Computed values

crystal; space group; case; theory; d_min(Ir–P), q = -1 [angstrom]; magnitude of the Ir displacement from its lattice site for defect charge -1 [angstrom]; d_min(Ir–P), q = -2 [angstrom]; magnitude of the Ir displacement from its lattice site for defect charge -2 [angstrom]
Ga₃AlP₄; P-43m; Ir_{Ga} center, alloy with an ordered atomic arrangement; HSE06; 2.32; 0.01; 2.29; 0.18